{"formula": "aqueous oxidation of the Si-Si bond of SiF-Si across the dimer of a nine-atom cage cut from Si(100) and capped with H (a cluster model of silicon) by HO2⁻", "case": "3 further explicit waters, etchant at 1 mol/L, multistep oxidation", "xc": "ωB97M-V/SMD//B3LYP-D4", "remark": "this method missed its lab check", "gas-phase electronic contribution to the activation free energy at 25 °C [kJ/mol]": 110.0, "contribution of implicit solvation to the free energy of activation at 25 °C [kJ/mol]": -51.6, "ΔZPVE term in ΔG‡ (25 °C) [kJ/mol]": -7.9, "thermal enthalpy part of the Gibbs energy barrier at 25 °C [kJ/mol]": -1.9, "entropic contribution (−TΔS‡) to the Gibbs free energy of activation at 25 °C [kJ/mol]": 4.4}
{"formula": "electron-induced loss of a singly charged hydrogen cation from gas-phase (CF3)2CHOH leaving neutral CF3CH(O)CF3 and 2 free electrons", "case": "parent molecule: hexafluoroisopropanol", "xc": "PBE0-D3(BJ)//ωB97X-D3(BJ)", "thermochemical onset at 0 K [eV]": 18.10}
{"formula": "(0001) surface of β-Si3N4 covered by 6.0 NH2 and 6.0 NH per nm²", "case": "reaction N-H* + SiMe3Cl → N-SiMe3* + HCl (first ligand exchange), 1.50 nm² cell", "xc": "transition-state theory on HSE06-D3(BJ)//r²SCAN+rVV10", "remark": "r2SCAN+rVV10 missed its lab check on barriers", "log10 k (s⁻¹) for barrier crossing from the adsorbed state, 300 °C": 2.7, "log10 k (s⁻¹) for barrier crossing from the adsorbed state, 400 °C": 3.9}
{"formula": "OsAl", "sg": "Pm-3m", "case": "F trapped at a vacancy of Os, F next to 2 Al, including the vacancy's formation, F taken from HF with release of H2, removed Os referred to the pure element", "xc": "PBEsol on rescaled r²SCAN geometries", "remark": "not checked against measurements", "E_sol (no ZPE) [eV]": 2.32, "energy of dissolution (r2SCAN ZPVE included) [eV]": 2.24}
{"formula": "gaseous CHCCHCO", "case": "10 Pa in 100 Pa of N2", "xc": "unimolecular rate theory on ωB97M(2)//PBE0-D3(BJ)", "remark": "the same calculation in ωB97M-V missed its lab check on main-group rates; faster routes may be missing; the fastest channel needs a change of spin, so may be far slower", "log10 of an upper bound on the total one-step unimolecular decomposition rate in s⁻¹ at 100 °C": -15.4, "log10 of an upper bound on the total one-step unimolecular decomposition rate in s⁻¹ at 200 °C": -9.1, "log10 of an upper bound on the total one-step unimolecular decomposition rate in s⁻¹ at 300 °C": -5.2, "log10 of an upper bound on the total one-step unimolecular decomposition rate in s⁻¹ at 400 °C": -2.5, "temperature where the upper bound to the summed rate of one-step unimolecular decomposition pathways equals 0.01 s⁻¹ [°C]": 425}
{"formula": "amorphous SiO2 with 4.1×10¹⁴ OH/cm²", "case": "reaction [C4H9O3P]H* + HfCp(NMe2)3 → [C4H9O3P]Hf(C5H5)(NMe2)2* + HNMe2 (HfCp(NMe2)3 = (cyclopentadienyl)tris(dimethylamido)hafnium) at a full inhibitor layer of butylphosphonic acid (bound by BuPO3H2 + OH* → PC4H10O3* + H2O; 3.4 per nm²), less one molecule per cell,, 1.45 nm² cell, gas at 10 Pa", "xc": "transition-state theory on r²SCAN+rVV10", "remark": "not checked against measurements; an upper limit; one patch of a glass that a learned potential made; the slab has a lower form; with estimated vibrations", "log₁₀ of the net reaction rate per surface site (s⁻¹) at 150 °C, side reactions ignored": 4.1, "log₁₀ of the net reaction rate per surface site (s⁻¹) at 250 °C, side reactions ignored": 4.1, "log₁₀ of the net reaction rate per surface site (s⁻¹) at 350 °C, side reactions ignored": 4.0}
{"formula": "SiClCH2CHCH2* dissociation into CH2CHCH2* and SiCl* on the Co/Si-terminated CoSi(100) surface", "xc": "optB88-vdW//rev-vdW-DF2", "remark": "not checked against measurements", "reaction energy relative to isolated adsorbed species, without coadsorbate interactions [eV]": 0.26}
{"formula": "polar Pca2₁ phase of ZrO2 with 12.5 cat.% Sn", "case": "stress-free, one quasi-random Zr28Sn4O64 cell", "xc": "DFT (PBEsol)", "remark": "not checked against measurements", "lattice parameter a [angstrom]": 5.273, "b-axis lattice parameter [angstrom]": 5.046, "lattice parameter c [angstrom]": 5.077}
{"formula": "gas-phase reaction Zn(dmap)2 → Zn(dmap) + dmap", "case": "dmap: 1-dimethylamino-2-propoxo", "xc": "ωB97M(2)//PBE0-D3(BJ)", "remark": "not checked against measurements", "bond-breaking enthalpy at 298 K [kJ/mol]": 425.0}
{"formula": "H/Si(100)-(2×1) (1 ML, one H per dimer atom)", "case": "Si atom (in C3H7Cl2Si; bonded to C and 2 Cl, and to Si of the surface) of the adsorbed product of the step Si-H* + Si(nPr)Cl3 → Si-Si(nPr)Cl2* + HCl, coverage 0.85 per nm²", "xc": "HSE06 ΔSCF on r²SCAN+rVV10 geometries", "remark": "its lab check passed, but had no case like this; the product may have lower forms", "Si 2p3/2 core ionization energy (relative to the vacuum level of the surface with no adsorbate, calibrated using one experimental peak) [eV]": 106.24, "Si 2p3/2 binding energy shift relative to the substrate peak [eV]": 2.33}
{"formula": "non-crystalline In-Ga oxide of metal composition In:Ga = 1:1", "case": "O atom (of a hydroxyl; neighbours In at 2.13 Å (which has 6 O), In at 2.13 Å (5 O); H at 0.982 Å; 0.98 Å from the defect) at interstitial H (charge +1; as a hydroxyl; nearest metals Ga at 2.4 Å, In at 2.7 Å, In at 2.8 Å, Ga at 3.1 Å and Ga at 3.3 Å), 1 eV broadening, energy scale calibrated to ZnO's measured peak", "xc": "r²SCAN with a full core hole", "remark": "not checked against measurements; a learned potential made the glass", "oxygen K-edge photoabsorption cross section at peak 1 of 2 [Mb]": 0.99, "σ_abs at O K-edge peak 2 of 2 [Mb]": 1.18}
{"formula": "NH2/OH/NH-terminated amorphous Si2N2O (1.7, 3.4 and 3.4 groups/nm², respectively)", "case": "B2H6 adsorbed, 1.18 nm² cell, gas at 10 Pa", "xc": "transition-state theory on r²SCAN+rVV10", "remark": "not checked against measurements; one patch of a glass that a learned potential made; the slab has a lower form", "log10 of the equilibrium site occupancy (fraction of sites) by the intact molecule at 250 °C, neglecting reactions": -7.6}
{"formula": "first intermediate in the aqueous cleavage of the Sb-O bond of Sb(OH)2-OSb(OH)2 (a cluster model of the native oxide of a III-V compound of Sb) by acid hydrolysis with H3O⁺", "case": "3 further explicit waters, etchant at 1 mol/L, associative path; at this point: adduct", "xc": "B3LYP-D4/C-PCM", "Sb–O distance to the leaving group [angstrom]": 2.012}
{"formula": "gaseous Hguan", "case": "name: N,N'-diisopropyl-N'',N''-dimethylguanidine", "xc": "r²SCAN-D4//ωB97X-D3(BJ)", "remark": "this method's mean absolute error is over its lab check's limit", "VIE [eV]": 7.58}
{"formula": "LaCl3 surface with (10-10) orientation", "case": "reaction La(acac)2* + Cl* + Hacac(g) → La(acac)3* + HCl(g) at a top La atom (originally bonded to 8 Cl), 1.96 nm² cell", "xc": "RPBE//r²SCAN+rVV10", "remark": "not checked against measurements", "reaction energy of the ligand uptake step [eV]": 1.18}
{"formula": "non-polar orthorhombic (Pbcn) Hf0.5Zr0.5O2 with Mo on 12.5% of the cation sites and charge-compensating vacancies on 6.25% of the cation sites", "case": "stress-free, one quasi-random Zr14Hf12Mo4O64 cell", "xc": "r²SCAN+rVV10", "remark": "not checked against measurements", "E − E_Pca2_1 [meV per formula unit]": -11.0}
{"formula": "5-atom indium cluster on the (0001) surface of ruthenium", "case": "unreacted with the surface", "xc": "RPBE", "remark": "the same calculation in r2SCAN+rVV10 missed its lab check; a larger cell may hold a lower, longer shape; the heaped form may be barely stable, or a saddle", "energy of the heaped or upright form less the flat-lying form [eV]": 0.66}
{"formula": "a-InGaZnO (In:Ga:Zn = 4:2:3)", "case": "O atom (bonded to 3 In at 2.10 to 2.13 Å), defect-free, quenched sample 1", "xc": "LAK on r²SCAN geometries", "remark": "such values missed their lab check; a learned potential made the glass", "nuclear quadrupole coupling constant C_Q of ¹⁷O [MHz]": 3.96}
{"formula": "SiH4 adsorbed on Si-terminated NiSi2(111)", "xc": "detailed balance with unit sticking on optB88-vdW//rev-vdW-DF2", "remark": "the same calculation in rev-vdW-DF2 missed its lab check on binding energies", "log10 k_des (s⁻¹) at 200 °C": 11.4, "log10 k_des (s⁻¹) at 300 °C": 11.7, "log10 k_des (s⁻¹) at 400 °C": 11.9}
{"formula": "second transition state in the aqueous cleavage of the Si-H bond of Si(OH)F2-H by OH⁻", "case": "3 further explicit waters, etchant at 1 mol/L, associative path; at this point: Si-H breaks", "xc": "ωB97M-V/SMD//B3LYP-D4", "Wiberg bond order between the central Si and the leaving H": 0.15, "intrinsic atomic orbital (IAO) charge on the Si center [e]": 1.97, "IAO atomic charge on the departing H atom [e]": -0.45}
{"formula": "gaseous GaH3", "case": "name: gallium trihydride", "xc": "CCSD(T)//ωB97X-D3(BJ)", "VIE [eV]": 11.32}
{"formula": "gaseous SnH3Ph", "case": "name: trihydrido(phenyl)tin", "xc": "ωB97X-D3(BJ)", "zero-point energy [eV]": 3.043}
{"formula": "gaseous CH2tBu", "case": "name: neopentyl radical", "xc": "PBE0-D3(BJ)//ωB97X-D3(BJ)", "remark": "this method's mean absolute error is over its lab check's limit", "adiabatic electron affinity (AEA) [eV]": -0.04}
{"formula": "SnS-type monolayer SnS", "case": "relaxed from a polar start", "xc": "HSE06 on r²SCAN+rVV10 geometries", "remark": "not checked against measurements", "in-plane 2D electric polarization [pC/m]": 341, "metal-ion effective charge averaged over its polar off-centering [e]": 4.3}
{"formula": "PbZrO3 in its perovskite form", "case": "stress-free, space group R3c", "xc": "DFT (PBEsol)", "remark": "not checked against measurements", "lowest Γ-point optical phonon frequency (20-atom cell, no LO-TO splitting) [cm-1]": 41, "maximum zone-center optical frequency ω_max for the 20-atom cell excluding LO-TO splitting [cm-1]": 771}
{"formula": "monoclinic HfO2", "sg": "P2_1/c", "case": "O vacancy, fourfold O site, charge +2, no free-carrier scattering, 1e20 defects/cm³, averaged over directions", "xc": "PBEsol (partly with r²SCAN force constants) + T-matrix and Boltzmann transport", "remark": "the same calculation in r2SCAN missed its lab check on dopants that give free carriers; the defect's scattering is probably a little low; the host's anharmonic force constants fit less well than usual; a lower structure may have been missed; this charge state may not be the stable one", "kL (T = 300 K, boundary scattering length 20 nm) [W m-1 K-1]": 4.50, "kL (T = 300 K, boundary scattering length 100 nm) [W m-1 K-1]": 6.66, "kL (T = 300 K, boundary scattering length 1000 nm) [W m-1 K-1]": 9.15}
{"formula": "AlH(N(CH3)3) adsorbed on Al/Sc-terminated Al3Sc(111)", "xc": "r²SCAN+rVV10//rev-vdW-DF2", "remark": "the same calculation in rev-vdW-DF2 missed its lab check", "formation energy referenced to solid Al and gas-phase CH4, NH3 and H2 [eV]": 1.69}
{"formula": "amorphous In2O3", "case": "O atom (bonded to 4 In; 2.53 Å from the defect) at an O vacancy (charge 0; the missing O was bonded to 4 In; nearest metals In at 2.0 Å, In at 2.0 Å, In at 2.4 Å, In at 2.7 Å and In at 4.0 Å)", "xc": "DFT (r2SCAN)", "remark": "not checked against measurements; a learned potential made the glass; it may ionize in a larger cell; with the core hole its sign may differ", "initial-state chemical shift of the O 1s binding energy from its mean in the defect-free film [eV]": 0.42, "initial-state O 1s core-level binding energy shift relative to the same atom in the defect-free structure [eV]": 0.24}
{"formula": "a-InGaZnO (In:Ga:Zn = 2:1:1)", "case": "O atom (bonded to 2 In and 2 Ga; 3.65 Å from the defect) at an O vacancy holding one H (charge -1; as H on metal; the missing O was bonded to 2 In and 1 Ga; nearest metals In at 1.9 Å, Ga at 2.1 Å, In at 2.3 Å, Zn at 2.7 Å and Zn at 3.2 Å)", "xc": "DFT (r2SCAN)", "remark": "not checked against measurements; a learned potential made the glass; it may ionize in a larger cell; metals trap two of the electrons, and in HSE06 such forms are almost never as stable as charge +1; without the cell's charged background, about 0.2 eV higher per unit of positive charge; with the core hole its sign may differ", "initial-state chemical shift of the O 1s binding energy from its mean in the defect-free film [eV]": 0.76, "initial-state O 1s core-level binding energy shift relative to the same atom in the defect-free structure [eV]": -0.06}
{"formula": "pair of neutral Cd and Hg atoms in vacuum", "case": "lowest electronic state found, relative to the separate atoms", "xc": "scalar-relativistic ωB97M-V", "remark": "not checked against measurements", "interaction energy ΔE_int at 1.5 Å [eV]": 41.62, "interaction energy ΔE_int at 1.6 Å [eV]": 27.60, "interaction energy ΔE_int at 1.8 Å [eV]": 12.23, "interaction energy ΔE_int at 2 Å [eV]": 5.467, "interaction energy ΔE_int at 2.2 Å [eV]": 2.458, "interaction energy ΔE_int at 2.4 Å [eV]": 1.100}
{"formula": "TaSi2", "sg": "P6_222", "case": "Ti diffusion via vacancies, on Ta's site, paired with a vacancy of Ta", "xc": "DFT (r2SCAN)", "remark": "not checked against measurements; an upper bound; activation energies built on it missed their lab check", "Em along [001] [eV]": 5.69, "upper bound on the 3D migration barrier [eV]": 5.73, "maximum saddle-point energy of the dopant-moving jumps, with the lowest dopant–vacancy pair as zero [eV]": 4.59}
{"formula": "the aqueous cleavage of the Si-N bond of Si(NH2)3-NH2 (a cluster model of silicon nitride) by HF2⁻ with NH4⁺", "case": "3 further explicit waters, etchant at 1 mol/L, its parts already together, associative path", "xc": "ωB97M-V/C-PCM//B3LYP-D4", "remark": "this method missed its lab check; ωB97M-V's Si-N barriers are far below those from measured etch rates", "Gibbs free energy barrier at 25 °C (largest rise from the reactants or any preceding minimum) [kJ/mol]": 45.3, "base-10 logarithm of the per-bond Eyring rate in s⁻¹ at 25 °C and a pre-associated etchant concentration of 1 mol L⁻¹": 4.9}